Computed values

tetragonal MgAs2O6 (space group P4_2/mnm) by r2SCAN -> net spin moment 0.0 Bohr magnetons per atom
TlBiBrCl5 (space group C2/m) by DD-RSH-CAM with spin-orbit coupling -> calculated E_g^dir − E_g (DD-RSH-CAM) 0.50 eV